crystal	case	method	result
AlN(0001), with NH2 on three in four of the top Al atoms and NH3 on the rest, then modified (NH2 replaced by F: 1.0 per nm²)	recoil ejection of F from the surface, one trajectory with 9.106 eV imparted along the outward normal to F lying 0.80 Å below the uppermost atom and held to the surface by 1 F-Al bond, 1.00 nm² surface cell at 0 K	r2SCAN molecular dynamics	rise of the F (at 5.73 fs) 0.54 Å; rise of the F (at 11.92 fs) 1.07 Å; rise of the F (at 17.45 fs) 1.52 Å; rise of the F (at 24.54 fs) 2.06 Å; rise of the F (at 30.85 fs) 2.51 Å; rise of the F (at 38.91 fs) 3.04 Å
Si(110), with one H on each top Si atom, then modified (added HF: 4.8 per nm²)	recoil ejection of F from the surface, kick along the outward normal to the F atom, which has 1 F-Si bond to the surface and is outermost, 1.25 nm² cell at 0 K, one trajectory after a recoil of 8.576 eV	r2SCAN molecular dynamics	rise of the F (at 6 fs) 0.54 Å; rise of the F (at 13.03 fs) 1.07 Å; rise of the F (at 20.03 fs) 1.50 Å; rise of the F (at 30.53 fs) 2.05 Å; rise of the F (at 41.03 fs) 2.52 Å; rise of the F (at 54.53 fs) 3.05 Å
bare MgO(100) modified by 2:1 F-for-O replacement (0.7/nm²)	recoil ejection of F from the surface, PKA: outermost F with 2 F–Mg bonds to the surface, E_PKA = 7.186 eV, direction: outward normal, cell: 1.41 nm², temperature: 0 K, one trajectory	r2SCAN molecular dynamics	rise of the F (at 6.42 fs) 0.54 Å; rise of the F (at 13.35 fs) 1.07 Å; rise of the F (at 19.68 fs) 1.52 Å; rise of the F (at 27.95 fs) 2.06 Å; rise of the F (at 35.35 fs) 2.50 Å